With r2SCAN+rVV10, we obtain for a top Ga atom (originally bonded to 5 F) carrying 2 acnac (the surface has 2 F fewer; acnac = 4-iminopent-2-en-2-olate) on GaF₃(011̄2) surface at its five-coordinated site (2.01 nm^2 surface supercell) (remark: a state may be metastable) an atomic charge of Ga from Bader analysis of 2.14 e, a combined Bader charge of the ligands of -0.90 e, an outward displacement Δz of the gallium atom of 0.35 Å, a shortest gallium–surface bond length of 1.87 Å and a remaining surface coordination of the Ga atom, ligands excluded of 4.